DFT results

When Ca2 Fe1 O6 Ta1 (P4/mmm, tetragonal) is calculated with WC (remark: doubtful), the largest local magnetic moment (spin contribution) is 2.735 μB.